r2SCAN+rVV10 predicts that HfVNi2Ge4 in P4mm (on the lattice of HfTiNi2Ge4) (remark: doubtful: the cells may be in different spin or electronic states, so their differences needn't come from the stated change) has an average DOS within approximately ±0.2 eV of the Fermi level of 0.526 states/eV per atom. GGA-PBEsol gives BaO6RhSi in P312 an average DOS within approximately ±0.2 eV of the Fermi level of 0.632 states/eV per atom, an electron spin polarization in an energy window around EF of 14.13 % and a largest local magnetic moment (spin contribution) of 0.500 Bohr magnetons. TASK gives MnPd2PtO6 in Cmmm (+0.75% biaxial strain in the (001) plane) an average DOS within approximately ±0.2 eV of the Fermi level of 0.336 states/eV per atom, an electron spin polarization in an energy window around EF of -7.06 % and a largest local magnetic moment (spin contribution) of 4.421 Bohr magnetons. HSE predicts that AuPd2Sn in I-4m2 has an average DOS within approximately ±0.2 eV of the Fermi level of 0.325 states/eV per atom and an average Fermi velocity of 9.260 10⁵ m/s. LDA gives Cu5In in R32 an average DOS within approximately ±0.2 eV of the Fermi level of 0.294 states/eV per atom. r2SCAN+D4+SOC predicts that AuBr2Cl2K2 in Cmmm (-1% biaxial strain in the (001) plane) has an average DOS within approximately ±0.2 eV of the Fermi level of 0.438 states/eV per atom, an energy relative to the unstrained structure of 0.696 meV atom⁻¹ and an average in-plane normal stress (+ tensile, − compressive) of -0.389 GPa. r²SCAN predicts that ZrNiSi2 in P4/nmm has an average DOS within approximately ±0.2 eV of the Fermi level of 0.593 states/eV per atom. GGA-PBEsol predicts that GeRu3Si3Zr2 in Amm2 (on the lattice of Zr2Ru3PdSi3) has an average DOS within approximately ±0.2 eV of the Fermi level of 0.488 states/eV per atom.